Computed values

clean Ta(110), surface Ta atom (bonded to H and 10 Ta, and to C of the adsorbate; 0.1 Å above the adsorbate-free surface's top heavy atom; one of 3 alike) beside the adsorbed product of the step Et* → CH2=CH2* + H* (earlier: Et is adsorbed alone), surface coverage 0.81 nm⁻² by RPBE ΔSCF on r²SCAN+rVV10 geometries (remark: the product may have lower forms) → Ta 4f7/2 core-level binding energy (CLBE, Fermi-level reference, aligned to one measured peak) 22.12 eV, Ta 4f7/2 CLS relative to the substrate component 0.56 eV
bare θ-TaN(0001), ending in Ta, surface Ta atom (bonded to H and 3 N; level with the adsorbate-free surface's top heavy atom; one of 3 alike) beside reacted iPrOH (split into C3H7O (on Ta) and H (on Ta)), surface coverage 1.12 nm⁻² by RPBE ΔSCF on r²SCAN+rVV10 geometries (remark: its lab check passed, but had no case like this; the surface is metastable, as it has a lower form; its calibration, in a metal, may not carry over; other products may be lower) → Ta 4f7/2 core-level binding energy (CLBE, Fermi-level reference, aligned to one measured peak) 22.65 eV